DFT results

Na<sub>2</sub>AuGaF<sub>6</sub> [C2/m, No. 12], -0.5% biaxial strain parallel to (100) by r2SCAN → theoretical E<sub>g</sub> (direct) 3.556 eV
In<sub>3</sub>Al<sub>3</sub>As<sub>4</sub>P<sub>2</sub> [Cm, No. 8], 2 GPa by r2SCAN → volume per atom 24.0 Å^3/atom
FePt4Zn [P4/mmm], -1.5% biaxial strain in the (001) plane by AM05 → net magnetic moment μ 0.59 Bohr magnetons per atom
V<sub>2</sub>GaC MAX phase, -2.4% biaxial strain parallel to (10-10) by r2SCAN → cell length c 12.48 Å, density 6.689 g/cm3, ⟨d<sub>NN</sub>⟩ 2.149 Å, shortest V–neighbor distance in the first coordination shell 1.987 Å, longest V bond length in the first coordination shell 2.020 Å, ε<sub>⊥</sub> (normal to the (10-10) plane) 1.549 %; vs expt.: unstrained V2GaC (MAX phase, P63/mmc): a = 2.93, c = 12.84 Å; unstrained V2GaC (P63/mmc): density 6.39 g/cm³ (theoretical density from lattice parameters)
BiGaTe<sub>3</sub> [R3m, No. 160] by HSE06 → theoretical E<sub>gap</sub> 0.00 eV
Ce2HfO6 [P-3m1] by optB86b-vdW (remark: doubtful: it includes the strain energy of another functional's geometry) → enthalpy of formation -3.67 eV/atom
Cr<sub>3</sub>Ir<sub>13</sub> [Amm2, No. 38] by PBEsol (remark: doubtful) → net magnetic moment μ 0.04 Bohr magnetons per atom
AgNaZn3O4 [Cm] by PBEsol → theoretical E<sub>gap</sub> 0.00 eV